Task: estimate the DFT-r2SCAN result for KErW2O8 (space group C2/c) (at 600 K).
Answer: 50% thermal conductivity accumulation frequency at 100 nm grain size 64 cm-1 and 90% thermal conductivity accumulation frequency at 100 nm grain size 627 cm-1

Task: estimate the r2SCAN+rVV10 result for Ag1 Ba1 Tb1 Te3 (space group #63) (evaluated at temperature T = 300 K).
Answer: 50% thermal conductivity accumulation frequency at 100 nm grain size 36 cm-1 and 90% thermal conductivity accumulation frequency at 100 nm grain size 92 cm-1

Task: estimate the DFT-r2SCAN result for In1 O6 Te1 Y1 (space group #163) (evaluated at temperature T = 600 K).
Answer: 50% thermal conductivity accumulation frequency at 100 nm grain size 73 cm-1 and 90% thermal conductivity accumulation frequency at 100 nm grain size 204 cm-1

Q: What does r2SCAN+rVV10 give for S2 Si1 Sr2 Te2 (space group #11) (evaluated at temperature T = 600 K)?
A: The 50% thermal conductivity accumulation frequency at 100 nm grain size is 36 cm-1 and the 90% thermal conductivity accumulation frequency at 100 nm grain size is 150 cm-1.